First-principles data

Calculations on Rb2PtF4 in P4/mmm with DFT-HSE06 yield a calculated E_gap of 4.05 eV.

Calculations on C2H2F3KO4S in P2_1/c with DFT-HSE06 yield a calculated E_gap of 7.75 eV.